{"formula": "decomposition of surface-bound CH3C(CH3)NC(CH3)NC(CH2)CH2 to surface-bound CH3C(CH2)NC(CH3)NC(CH2)CH2 and hydrogen adatom on Cu(111)", "xc": "rev-vdW-DF2", "r(C···H) of the scissile bond in the transition structure [Å]": 1.59, "transition-state imaginary-mode wavenumber with immobile slab atoms, sign dropped [cm⁻¹]": 949, "net atomic Bader charges summed over the adsorbate in the transition state [e]": -0.68, "zero-point energy correction to the forward activation energy [eV]": -0.20}
{"formula": "BMe3 adsorbed on Ir(111), with a quarter layer of O in fcc hollows (2×2)", "case": "molecularly adsorbed at 0.98 per nm²", "xc": "r²SCAN+rVV10", "Bader charge on the adsorbate (net, positive for electron loss) [e]": 0.08, "work function shift upon adsorption [eV]": 0.19}
{"formula": "parallel-stacked bilayer H-MoTe2 sliding from AbA BcB to AbA CaC", "case": "εxx = εyy = -1%, atomic planes listed from the bottom, A/B/C for anions and a/b/c for cations", "xc": "LDA", "remark": "not checked against measurements", "C11 component of the monolayer's 2D stiffness tensor [N/m]": 104.5, "C12 component of the monolayer's 2D stiffness tensor [N/m]": 21.1}
{"formula": "alpha-quartz SiO2", "sg": "P3_221, trigonal", "case": "B_{Si}-Mg_{Si} pair, charge -2, spin 1/2, about C1 symmetry, nucleus: O with 1 B at 1.45 Å and 1 Si at 1.59 Å, 2.3 Å from the atom with the most spin", "xc": "HSE06", "p-orbital spin population in the atom's PAW sphere [electrons]": 0.048}
{"formula": "gaseous HfHCl3", "case": "name: trichlorohydridohafnium", "xc": "ωB97X-D3(BJ)", "Hirshfeld charge on Hf [e]": 0.66, "Hirshfeld charge on H [e]": -0.16, "Hirshfeld atomic charge of each Cl [e]": -0.17}
{"formula": "amorphous Ga-Zn oxide (Ga:Zn = 2:1)", "case": "O atom (bonded to 3 Ga and 1 Zn; 2.74 Å from the defect) at interstitial H (charge +1; as a hydroxyl; nearest metals Zn at 2.2 Å, Zn at 2.4 Å, Zn at 2.5 Å, Ga at 2.7 Å and Zn at 2.9 Å)", "xc": "HSE06 on r²SCAN geometries", "remark": "such values missed their lab check; a learned potential made the glass", "C_Q (e²qQ/h) of ¹⁷O [MHz]": -1.99}
{"formula": "amorphous Al2O3", "case": "one Kr atom, at one cell's bottleneck, centred 1.73 Å from the nearest atom of the undisturbed glass, closest contact Kr to O 2.57 Å", "xc": "rev-vdW-DF2 on r²SCAN+rVV10 geometries", "remark": "not checked against measurements; a learned potential made the glass; bonds of the glass change; the gas only turns or shifts at the saddle; one of the path's saddles is unconfirmed, so the barrier may be too low; a lower path may be missing", "activation energy for permeation, from the gas phase to the top of the easiest path through the glass [eV]": 6.80, "migration barrier from the lowest-energy site to the highest saddle point on the most favorable path through the glass [eV]": 4.41}
{"formula": "wurtzite GaN co-doped with Ca (4.17% of cation sites) and Ti (4.17% of cation sites)", "case": "zero stress, one Ga44Ca2Ti2N48 SQS supercell, coherent switching path through the planar layered-hexagonal structure", "xc": "r2SCAN", "remark": "not checked against measurements", "ferroelectric switching barrier [meV per formula unit]": 428.8, "E_reversed − E_initial (dopants fixed in place) [meV per formula unit]": 2.6, "Psp (half the switching charge along c) [μC/cm2]": 130.7}
{"formula": "gas-phase dissociative electron attachment e⁻ + SnMe2I → SnMeI + CH3⁻", "xc": "B2GP-PLYP-D3(BJ)//ωB97X-D3(BJ)", "remark": "not checked against measurements", "thermodynamic threshold energy at 0 K [eV]": 1.35}
{"formula": "TiN", "sg": "Fm-3m, cubic", "case": "Ta solute, element-rich limits at μi = μi(pure element) or where a vacancy formation energy reaches zero, other compounds neglected", "xc": "optB86b-vdW on r²SCAN geometries", "remark": "not checked against measurements; this route is in doubt", "activation energy for interstitial diffusion at equilibrium under Ti-rich conditions, referenced to the most stable site [eV]": 11.84, "activation energy for interstitial diffusion at equilibrium under N-rich conditions, referenced to the most stable site [eV]": 14.35}
{"formula": "NiF2(110) surface", "case": "reaction Ni* + F* + Hhfac(g) → Ni(hfac)* + HF(g) at a top Ni atom (originally bonded to 5 F), 1.20 nm² supercell", "xc": "ωB97M-V//r²SCAN+rVV10", "remark": "not checked against measurements", "energy change on ligand uptake [eV]": -0.91}
{"formula": "OH-covered Cu2O(100) (5.6 bridging OH per nm²), a model for native Cu oxide", "case": "reaction SiMe2(NMe2)2 → SiMe2(NMe2)* + NMe2* (with further changes of bonds; SiMe2(NMe2)2 = bis(dimethylamino)dimethylsilane), 10 Pa gas pressure, 1.43 nm² cell", "xc": "transition-state theory on HSE06-D3(BJ)//r²SCAN+rVV10", "remark": "r2SCAN+rVV10 missed its lab check on sticking probabilities; the saddle covers only part of the step; with estimated vibrations", "log10[k(250 °C)/s⁻¹] for the adsorbed precursor state reacting": -4.0}
{"formula": "wet-etch step in which NH3 in water breaks the Al-N bond of the AlN cluster model Al(OH)2(H2O)-NHAl(OH)2(H2O)", "case": "3 added explicit waters, c(etchant) = 1 mol/L, via initial addition of the new group to the metal", "xc": "PBE0-D3(BJ)/SMD//B3LYP-D4", "remark": "this method missed its lab check; includes the metal's uptake of water; the metal may hold too few waters; forms with a further bridge, which can be much lower, were left out", "Gibbs energy change ΔG for forming the prereaction complex from the separated reactants at 25 °C [kJ mol⁻¹]": -27.4, "ΔG‡(TS1) vs. separated reactants (Al–N formation, 25 °C) [kJ mol⁻¹]": 15.6, "relative Gibbs energy ΔG of the intermediate (bond uncleaved, incoming non-water group bound to the metal, 25 °C, separated reactants as zero) [kJ mol⁻¹]": -5.6, "free energy of the second transition state (Al–N bond breaking) relative to the isolated reactants at 25 °C [kJ mol⁻¹]": 41.1, "ΔG of the product complex vs. separated reactants (25 °C) [kJ mol⁻¹]": -39.3}
{"formula": "the reaction HCl* → Cl* + H* on Al-terminated θ-CuAl2(001) precovered with 9.6 Cl per nm²", "case": "1.46 nm² cell", "xc": "harmonic transition-state theory on rev-vdW-DF2", "remark": "this method missed its lab check on clean surfaces' barriers; the surface itself rearranges; the layer has a lower arrangement that the search missed; may include a further rebuilding of the surface", "log10 k_fwd (s⁻¹) at 200 °C": 6.1, "log10 k_fwd (s⁻¹) at 300 °C": 7.1, "log10 k_fwd (s⁻¹) at 400 °C": 7.8}
{"formula": "reaction dmbd* → CH3C(CH)C(CH2)CH3* + H* on Ru(0001)", "case": "dmbd: 2,3-dimethylbutadiene", "xc": "harmonic transition-state theory on optB88-vdW//rev-vdW-DF2", "remark": "the same calculation in rev-vdW-DF2 missed its lab check on barriers", "log10 k_fwd (s⁻¹) at 200 °C": 11.4, "log10 k_fwd (s⁻¹) at 300 °C": 11.7, "log10 k_fwd (s⁻¹) at 400 °C": 11.9, "log10 of the site-normalized backward rate constant in s⁻¹ at unit coverages, 300 °C": 7.4, "log10 of the reaction probability per incident gas molecule at 300 °C": 0.0}
{"formula": "clean (100) surface of silicon with p(2×2) ordering of buckled dimers", "case": "C atom (bonded to 2 H, C and S) of intact adsorbed EtSH, adsorbed at an areal density of 0.85/nm²", "xc": "r²SCAN ΔSCF on r²SCAN+rVV10 geometries", "remark": "its lab check passed, but had no case like this; at best metastable, as a reacted form is lower; less sure, as electrons probably drifted into a level that the hole pulls down", "EB(C 1s) (adsorbate-free surface E_vac = 0, calibrated to one experimental line) [eV]": 290.74}